Computed values

| Crystal | Symmetry | System | Method | Remark | Electron effective mass [m_e] |
|---|---|---|---|---|---|
| ordered Ge₀.₁Si₀.₉ | R3m, #160 | - | DFT (PBE) | - | 0.28 |
| In₃N₆Sc₂Y | C2/m, #12 | biaxially strained by +0.5% in the (010) plane | PW91 | doubtful | 0.21 |
| Li₂NbO₇SrTa | Cmmm, #65 | - | DFT (PBEsol) | - | 0.41 |
| thortveitite-type YPS | - | +2.25% [010]/[100] shear strain | r2SCAN meta-GGA | doubtful: the differences between the cells may be largely numerical noise or rounding | 0.52 |
| ordered Zr₀.₅Hf₀.₅O₂ | I-4m2, #119 | biaxially strained by -1.5% in the (001) plane | r2SCAN meta-GGA | - | 0.70 |
| LaPbAlTiO6 | P42/mmc | - | DFT (PBEsol) | doubtful | 1.33 |
| Al₂AsGaP₂ | P3m1, #156 | (10-10) plane strained biaxially by +3%, remaining dimensions unchanged | DFT-LDA | - | 0.08 |
| ordered In₀.₄Al₀.₆P₀.₆As₀.₄ | R3m, #160 | biaxially strained by +1.6% in the (0001) plane | RPBE | - | 0.09 |
| PbZrO3 | I4/m | on the lattice of PbTiO3 | DFT (PBEsol) | - | 0.32 |
| ordered TiPtGe₀.₅Si₀.₅ | R3m, #160 | biaxially strained by +1.6% in the (0001) plane | DFT (PBE) | - | 0.58 |
| ordered AlP₀.₂As₀.₈ | R3m, #160 | - | r2SCAN+D3(BJ) | - | 0.32 |
| zinc metasilicate (ZnSiO₃) | R32, #155 | +1.2% [0001] uniaxial strain | DFT (PBE) | - | 0.30 |